Calculated properties

CdSbO2Cl(010) surface [P21/m, no. 11] (12.0 Å slab) was studied in DFT (r2SCAN), where its calculated band gap equals 2.8 eV. CoNiCu3(110) surface [I4mm, no. 107] (3.5 Å slab) was studied in DFT (r2SCAN), where its work function equals 4.8 eV.